HSE06 gives a Si monovacancy in the vicinity of the Si<sub>0.75</sub>Ge<sub>0.25</sub>(110)/SiO<sub>2</sub> interface with Si<sub>0.75</sub>Ge<sub>0.25</sub> biaxially strained to the Si lattice parameter (0.8 angstroms inside the Si<sub>0.75</sub>Ge<sub>0.25</sub> from interface 2, at a site with 1 O and 3 Si bonds) (remark: one site in one model; includes a wider rearrangement of the stack; not converged with the cell's size; this method missed its lab check) a position of the vertical 0 → -1 level above the top of the valence band of Si<sub>0.75</sub>Ge<sub>0.25</sub> of 1.10 eV, a structural relaxation energy after vertical charging, q = 0 to q = -1 of 0.20 eV, a position of the vertical -1 → 0 level above the top of the valence band of Si<sub>0.75</sub>Ge<sub>0.25</sub> of 0.63 eV, a structural relaxation energy after vertical charging, q = -1 to q = 0 of 0.28 eV and a mass-weighted distortion ΔQ (0/-1) of 4.6 amu^½ Å.